DFT results

## zinc blende Si₀.₅Ge₀.₅ [F4̄3m], Ga_Si-Sb_Si complex, an ordered alloy, charge 0, atom: Sb with 4 Ge at 2.61 to 2.62 Å, part of the defect
HSE06 ΔSCF on r2SCAN geometries results
remark: such values missed their lab check, which had only other elements; one k-point can split like atoms by about 0.3 eV
Sb 3d XPS chemical shift vs. Sb on the Si site (q = +1): -0.30 eV

## Al₂O₃ on gallium-terminated (001) GaSb, Sb atom (bonded to 4 Ga at 2.65 to 2.70 Å; 2.0 Å into the GaSb from the interface) in a stack
HSE06 ΔSCF results
remark: atoms' shifts narrowly missed their lab check; one small model of the interface
Sb 3d BE shift (reference: mean peak position inside the GaSb): 0.17 eV

## corundum (aluminium oxide), Sb_Al defect, charge 0, atom: Sb with 6 O at 2.12 to 2.25 Å, part of the defect
r2SCAN ΔSCF results
remark: such values missed their lab check, which had only other elements
Sb 3d XPS chemical shift vs. Sb on the Al site (q = +2): -2.85 eV
initial-state contribution to the Sb 3d core-level shift relative to substitutional Sb on the Al site in charge state +2: -2.89 eV
final-state screening term in ΔEB(Sb 3d) relative to Sb_Al(q = +2): 0.04 eV

## hexagonal lanthanum(III) oxide [P3̄m1], Sb_La defect, charge -2, on the O site with 4 La at 2.37 to 2.45 Å, atom: Sb with 3 O at 2.17 to 2.30 Å, part of the defect
r2SCAN ΔSCF results
remark: such values missed their lab check, which had only other elements
Sb 3d XPS chemical shift vs. Sb on the La site (q = +2): -2.19 eV
initial-state contribution to the Sb 3d core-level shift relative to substitutional Sb on the La site in charge state +2: -1.88 eV
final-state screening term in ΔEB(Sb 3d) relative to Sb_La(q = +2): -0.31 eV